Calculated properties

Q: What does GGA-PBEsol give for HfTi2NbN4 [P2/m]?
A: The mean distance from the Hf site to its 6 nearest neighbours is 2.198 Å.

Task: estimate the GGA-PBEsol result for CdHfO3 [Cm, #8].
Answer: mean distance from the Hf site to its 6 nearest neighbours 2.113 Å

Task: estimate the PBE+D3(BJ) result for HfPtS2Se2 [P2/m, #10].
Answer: mean distance from the Hf site to its 6 nearest neighbours 2.584 Å

Task: estimate the GGA-PBE result for VHfNbO6 [Cm, #8].
Answer: mean distance from the Hf site to its 6 nearest neighbours 2.091 Å

Task: estimate the GGA-PBEsol result for Li2HfO3 [C2/c, #15].
Answer: mean distance from the Hf site to its 6 nearest neighbours 2.073 Å

Task: estimate the GGA-PBEsol result for Sr2HfSnO6 [I4/m, #87] (remark: doubtful).
Answer: mean distance from the Hf site to its 6 nearest neighbours 2.067 Å

Task: estimate the DFT-LDA result for Ba4HfSnO8 [C2/m, #12].
Answer: mean distance from the Hf site to its 6 nearest neighbours 2.060 Å

Task: estimate the GGA-PBEsol result for Hf2GeSiO8 [Pm, #6].
Answer: mean distance from the Hf site to its 6 nearest neighbours 2.051 Å

Task: estimate the GGA-PBE result for HfGeSi2O8 [Pm, #6].
Answer: mean distance from the Hf site to its 6 nearest neighbours 2.051 Å

Q: What does GGA-PBE give for HfSi3O8 [P2/m, #10]?
A: The mean distance from the Hf site to its 6 nearest neighbours is 2.046 Å.

Task: estimate the r²SCAN result for HfPdTe2S2 [P2/m, #10].
Answer: mean distance from the Hf site to its 6 nearest neighbours 2.770 Å

Q: What does PBE+D3(BJ) give for VHf2S2Se4 [C2/m, #12] (remark: doubtful)?
A: The mean distance from the Hf site to its 6 nearest neighbours is 2.621 Å.

Task: estimate the GGA-PBE result for Hf3GeO8 [P2/m, #10].
Answer: mean distance from the Hf site to its 6 nearest neighbours 2.095 Å

Task: estimate the r²SCAN result for ZrHf5C6 [C2/m, #12].
Answer: mean distance from the Hf site to its 6 nearest neighbours 2.322 Å

Task: estimate the GGA-PBE result for Sn3HfO8 [C2/m, #12].
Answer: mean distance from the Hf site to its 6 nearest neighbours 2.092 Å

Task: estimate the r²SCAN+rVV10 result for HfPtSe4 [C2/m, #12].
Answer: mean distance from the Hf site to its 6 nearest neighbours 2.660 Å

Q: What does GGA-PBEsol give for BaPbHf2O6 [Pm, #6]?
A: The mean distance from the Hf site to its 6 nearest neighbours is 2.076 Å.

Task: estimate the GGA-PBEsol result for HfGe3O8 [C2/m, #12].
Answer: mean distance from the Hf site to its 6 nearest neighbours 2.048 Å

Task: estimate the r²SCAN result for HfO2 [C2/m, #12].
Answer: mean distance from the Hf site to its 6 nearest neighbours 2.096 Å

Task: estimate the GGA-PBEsol result for CdHfSi2O7 [C2, #5].
Answer: mean distance from the Hf site to its 6 nearest neighbours 2.069 Å

Q: What does GGA-PBEsol give for Ca2HfPtO6 [C2/m, #12]?
A: The mean distance from the Hf site to its 6 nearest neighbours is 2.078 Å.

Task: estimate the GGA-PBEsol result for HfTaNb5N7 [Cm, #8].
Answer: mean distance from the Hf site to its 6 nearest neighbours 2.193 Å